Simulation summary

## hydroxylated monoclinic HfO2(-111), with 2.3 terminal OH and 2.3 bridging OH per nm², reaction O-H* + AlMe2Cl → O-AlMeCl* + CH4 (first ligand exchange), 1.31 nm² cell
RPBE//r2SCAN+rVV10 results
remark: r2SCAN+rVV10 missed its lab check on barriers
transition-state energy above the adsorbed reactants: 0.64 eV
transition state energy E$_{TS}$ referenced to the non-interacting reactants: -0.13 eV
reverse barrier from the adsorbed products: 2.04 eV

## F-terminated Si(110) with one F per top-layer Si atom, etch step (*Si)SiF3 + F(g) → *Si• + SiF4(g) (F• breaking the last Si-Si back bond; once the site has reacted with 2 F2), 1.25 nm² cell
r2SCAN+rVV10 results
remark: this method missed its lab check on barriers; no saddle was found; semilocal DFT tends to lower or remove radicals' barriers
E$_{TS}$ − E$_{IS}$: 0.00 eV
overall activation barrier including product desorption (maximum energy increase from any state to a subsequent one): 0.37 eV

## bare GaN(10-10), etch step *NH + HF(g) → F (on 1 Ga) + *NH-H (HF splitting its H-F bond; once the site has reacted with 1 HF), 0.99 nm² cell
r2SCAN+rVV10 results
remark: not checked against measurements; a higher saddle may lie on the way
intrinsic activation barrier (referenced to the adsorbed reactants): 0.96 eV
transition state energy E$_{TS}$ referenced to the free reactants: -0.30 eV
reverse activation energy: 1.13 eV

## otherwise clean Si(111)-2x2 adatom structure, reaction Br* + H* → HBr(g) (recombinative desorption) at an adatom and the nearest rest atom (Si-Br and Ge-H), 1.54 nm² cell
RPBE//r2SCAN+rVV10 results
remark: r2SCAN+rVV10 missed its lab check on barriers; the saddle may be that of another motion
ΔE‡: 1.71 eV
reverse barrier from the adsorbed products: -0.03 eV
effective energy barrier including the desorption step (largest climb from any state to any later state): 1.77 eV